At the r2SCAN level, the (0001) facet of rhombohedral Ca2Fe2Ni15 in R-3m, rhombohedral shows an adsorption energy of whole H2O in r2SCAN of -0.74 eV.

At the r2SCAN level, the (001) facet of monoclinic Hf2Zr2N3 in C2/m, monoclinic shows an adsorption energy of whole H2O in r2SCAN of -1.09 eV.

At the r2SCAN level, the (131) facet of monoclinic Hf6C5 in C2/m, monoclinic shows an adsorption energy of whole H2O in r2SCAN of -0.90 eV.

At the r2SCAN level, the (112) facet of tetragonal Pd5Sn2 in P4/mmm, tetragonal shows an adsorption energy of whole H2O in r2SCAN of -0.40 eV.

According to r2SCAN, the (11-21) surface of hexagonal Pd2Ge in P-62m has an adsorption energy of whole H2O in r2SCAN of -0.30 eV.

At the r2SCAN level, the (100) surface of Ti3TaN in Pm-3m shows an adsorption energy of whole H2O in r2SCAN of -0.88 eV.

According to r2SCAN, the (110) facet of tetragonal DyNi4In6 in I-42m, tetragonal has an adsorption energy of whole H2O in r2SCAN of -1.01 eV.

At the r2SCAN level, the (201) facet of tetragonal Hf2TiSi2 in P4/mbm, tetragonal shows an adsorption energy of whole H2O in r2SCAN of -0.92 eV.

According to r2SCAN, the (110) surface of Fe9Co7 in Pm-3m has an adsorption energy of whole H2O in r2SCAN of -0.59 eV.

At the r2SCAN level, the (14-50) facet of rhombohedral Mn4Co3 in R-3, rhombohedral shows an adsorption energy of whole H2O in r2SCAN of -0.51 eV.

At the r2SCAN level, the (11-21) facet of hexagonal ZrCoGa in P-62m, hexagonal shows an adsorption energy of whole H2O in r2SCAN of -1.05 eV.

According to r2SCAN, the (110) surface of Co2GaAl in P4/mmm has an adsorption energy of whole H2O in r2SCAN of -0.32 eV.

At the r2SCAN level, the (001) facet of orthorhombic Ni4Pb3Sn in Pmmn, orthorhombic shows an adsorption energy of whole H2O in r2SCAN of -0.24 eV.

At the r2SCAN level, the (113) surface of Ni5GeSi in P4/mmm shows an adsorption energy of whole H2O in r2SCAN of -0.74 eV.

At the r2SCAN level, the (01-1) facet of triclinic Mn6Ga29 in P-1, triclinic shows an adsorption energy of whole H2O in r2SCAN of -0.46 eV.

At the r2SCAN level, the (010) surface of Pd13Te2 in P-1 shows an adsorption energy of whole H2O in r2SCAN of -0.49 eV.

At the r2SCAN level, the (0001) facet of hexagonal AlB2 in P6/mmm, hexagonal shows an adsorption energy of whole H2O in r2SCAN of -0.78 eV.

According to r2SCAN, the (112) facet of tetragonal LiCu3 in I4/mmm, tetragonal has an adsorption energy of whole H2O in r2SCAN of -0.65 eV.

At the r2SCAN level, the (150) surface of NbMnB3 in Cmcm shows an adsorption energy of whole H2O in r2SCAN of -0.74 eV.

At the r2SCAN level, the (112) facet of tetragonal Ni5Si2 in P4/mmm, tetragonal shows an adsorption energy of whole H2O in r2SCAN of -0.58 eV.

According to r2SCAN, the (151) facet of orthorhombic Sr3Rh2Sn7 in Cmmm, orthorhombic has an adsorption energy of whole H2O in r2SCAN of -0.81 eV.

At the r2SCAN level, the (11-2) surface of Ni3Pt7 in C2/m shows an adsorption energy of whole H2O in r2SCAN of -0.67 eV.

According to r2SCAN, the (11-22) surface of Hf6N in P-31c has an adsorption energy of whole H2O in r2SCAN of -1.01 eV.

According to r2SCAN, the (101) facet of tetragonal PtGaSn in P4/nmm, tetragonal has an adsorption energy of whole H2O in r2SCAN of -0.47 eV.

At the r2SCAN level, the (121) surface of LuCrO3 in Pnma shows an adsorption energy of whole H2O in r2SCAN of -1.44 eV.

According to r2SCAN, the (110) surface of In4GeSb2Te in I-42m has an adsorption energy of whole H2O in r2SCAN of -0.71 eV.

According to r2SCAN, the (010) facet of orthorhombic CeNi in Cmcm, orthorhombic has an adsorption energy of whole H2O in r2SCAN of -0.76 eV.

At the r2SCAN level, the (130) facet of orthorhombic Ta3GaC in Cmcm, orthorhombic shows an adsorption energy of whole H2O in r2SCAN of -0.86 eV.

At the r2SCAN level, the (010) facet of orthorhombic GdIr in Cmcm, orthorhombic shows an adsorption energy of whole H2O in r2SCAN of -0.86 eV.

At the r2SCAN level, the (101) surface of L10 CuAu in P4/mmm shows an adsorption energy of whole H2O in r2SCAN of -0.32 eV.

At the r2SCAN level, the (010) surface of CaAg in Cmcm shows an adsorption energy of whole H2O in r2SCAN of -0.76 eV.

At the r2SCAN level, the (112) facet of tetragonal BaPdIn2Ge in I4mm, tetragonal shows an adsorption energy of whole H2O in r2SCAN of -0.65 eV.